1. NaCdPS4(100) slab [I-4], 12.8 Å film: TASK theoretical smallest direct gap 3.652 eV
2. NiPSe3 [R-3], freestanding sheet, 1 layer: HSE06+D3 (remark: not the ground state) energy of cleavage 0.23 J m⁻²